TASK gives orthorhombic HgMg$_2$O$_3$ (#47) a density of states within about 0.4 eV of the Fermi energy of 0.047 states/eV per atom.
B3LYP+SOC gives tetragonal Br$_2$CsF$_2$Rb (#107) (remark: without LO-TO splitting) a top zone-centre optical mode of 271 cm⁻¹.
r2SCAN predicts that monoclinic BiCa$_3$Ga$_6$Sb$_2$ (#12) has an enthalpy of formation of -0.4 eV atom⁻¹.
HSE06 predicts that Ba2Cu3AgO4 (C2/m) has a calculated bandgap energy of 2.9 eV.
HSE06 gives orthorhombic AlMnSn (#62) (biaxial ε$_∥$ = -1.6%, (001) plane) (remark: doubtful: the k-points may have missed a band edge, or a crossing of bands) a calculated bandgap energy of 1.9 eV.
PET-OMAD-S (machine-learned potential) gives D022 Al$_3$Ta (#139) ([100]–[001] shear strain: +2.25%) an E(ε) − E(0) of 2.123 meV atom⁻¹ and a τ$_{shear}$ of 1.959 GPa.
r2SCAN predicts that orthorhombic Co$_4$DyTi$_4$Y (#65) (remark: doubtful) has a formation energy referenced to the I4/mmm phases of YTi$_2$Co$_2$ and DyTi$_2$Co$_2$ of 214.4 meV atom⁻¹.
r2SCAN gives orthorhombic MoNiTi$_2$ (#65) an a-axis length of 4.396 Å, a cell length b of 4.400 Å, a c of 6.032 Å, a density of 7.127 g/cm³, a mean NN distance of 2.662 Å and a Ti–neighbour distance averaged over the 14 closest atoms of 2.843 Å.